First-principles data

Q: What does DFT-r2SCAN give for hexagonal diamond Si (-3% biaxial strain in the (10-10) plane)?
A: The unit-cell edge length c is 6.146 angstrom, the D_calc is 2.429 g/cm³, the mean nearest-neighbor separation is 2.312 angstrom, the shortest bond length from Si to its first coordination sphere is 2.312 angstrom, the longest Si bond length in the first coordination shell is 2.339 angstrom and the strain along the (10-10) plane normal is 1.464 %.
As measured, unstrained Si (phase not stated) has a density of 2.33 g/cm³ (p+ diffused layer). As measured, unstrained Si (δ-Si, α-La type, P63/mmc) has a = 3.8, c = 6.28 Å (decompressed from β-Si).

Task: estimate the DFT-PBEsol result for tetragonal In2BAs3 [I-4m2] (remark: doubtful).
Answer: density of electronic states g(E) within roughly 0.2 eV on either side of the Fermi level 0.067 states/eV per atom

Q: What does DFT-r2SCAN give for antifluorite Rb2Se (+2.4% biaxial strain in the (001) plane)?
A: The D_calc is 3.088 g/cm³, the mean nearest-neighbor separation is 3.522 angstrom, the shortest bond length from Rb to its first coordination sphere is 3.522 angstrom, the longest Rb bond length in the first coordination shell is 3.522 angstrom and the strain along the (001) plane normal is -1.824 %.
Experimentally, unstrained Rb2Se (cubic, Fm-3m) has a density of 3.22 g/cm³ (298 K).

Task: estimate the SCAN result for cubic Sc3HfN4 [Pm-3m] (remark: doubtful: it includes the strain energy of another functional's geometry).
Answer: mixing energy relative to HfN and ScN in the Fm-3m structure -67.67 meV per atom

Task: estimate the rev-vdW-DF2 result for trigonal IrRu2 [P-3m1].
Answer: density of electronic states g(E) within roughly 0.2 eV on either side of the Fermi level 0.950 states/eV per atom, Fermi-surface average of vF 5.903 10⁵ m/s, polarization-averaged intraband plasma energy 9.136 eV, Drude plasma frequency for light polarized in the basal plane 9.777 eV, intraband plasma frequency ωp (E ∥ c) 7.694 eV and product of resistivity and electron mean free path, averaged over directions 4.288 10⁻¹⁶ Ω m²

Task: estimate the DFT-PBEsol result for hcp Rb.
Answer: frequency of the lowest Γ-point optical mode (negative values denote imaginary frequencies) 20.11 cm^-1

Task: estimate the WC result for cubic Ni3Si [Pm-3m] (remark: doubtful: the average over energy may be far from the value at the Fermi level itself, and can even change the other way).
Answer: density of electronic states g(E) within roughly 0.2 eV on either side of the Fermi level 0.552 states/eV per atom and Fermi-surface average of vF 1.504 10⁵ m/s

Task: estimate the DFT-PBEsol result for defect chalcopyrite CdGa2S4 [I-4].
Answer: K0 41 GPa